Computed values

tungsten carbide (WC) [P-6m2], Au solute, element-rich limits at μ_i = μ_i(pure element) or where a vacancy formation energy reaches zero, other compounds neglected / r²SCAN (remark: this method missed its lab check) / Q (V_W mechanism, equilibrium, W-rich, from the most stable site): 9.58 eV / equilibrium activation energy for diffusion by the W vacancy mechanism, relative to its most stable site (C-rich limit): 9.12 eV
W2C [P-31m], dissolved La, rich limits set by the pure elements or spontaneous vacancies, ignoring other compounds / optB86b-vdW on r2SCAN geometries (remark: the same calculation in r2SCAN missed its lab check) / Q (V_W mechanism, equilibrium, W-rich, from the most stable site): 3.69 eV / equilibrium activation energy for diffusion by the W vacancy mechanism, relative to its most stable site (C-rich limit): 3.61 eV